DFT results

* Ag2Ir2O7 (space group Fd-3m): HSE06 largest magnitude of the magnetisation integrated over one Ir-centred atomic sphere 0.73 μ_B, largest magnitude of the magnetisation integrated over one O-centred atomic sphere 0.52 μ_B, largest magnitude of the magnetisation integrated over one Ag-centred atomic sphere 0.35 μ_B
* As2 Mn1 O7 (space group P21): HSE06 largest magnitude of the magnetisation integrated over one Mn-centred atomic sphere 2.62 μ_B
* YbCu3Fe4O12 (space group Im-3): HSE06 largest magnitude of the magnetisation integrated over one Fe-centred atomic sphere 3.97 μ_B, largest magnitude of the magnetisation integrated over one Yb-centred atomic sphere 0.99 μ_B
* Cu1 F6 Hg1 K2 (space group I4/m): HSE06 largest magnitude of the magnetisation integrated over one Cu-centred atomic sphere 0.81 μ_B
* Cr1 F6 Sr1 (space group Fm-3m): HSE06 largest magnitude of the magnetisation integrated over one Cr-centred atomic sphere 1.63 μ_B
* Cl6 Mn1 Rb2 Tl1 (space group P-1): HSE06 largest magnitude of the magnetisation integrated over one Mn-centred atomic sphere 4.33 μ_B
* MgCoMn3O8 (space group R-3m): HSE06 largest magnitude of the magnetisation integrated over one Mn-centred atomic sphere 2.70 μ_B, largest magnitude of the magnetisation integrated over one Co-centred atomic sphere 2.61 μ_B
* Cr2 O13 P3 (space group P21/c): HSE06 largest magnitude of the magnetisation integrated over one Cr-centred atomic sphere 0.94 μ_B, largest magnitude of the magnetisation integrated over one O-centred atomic sphere 0.36 μ_B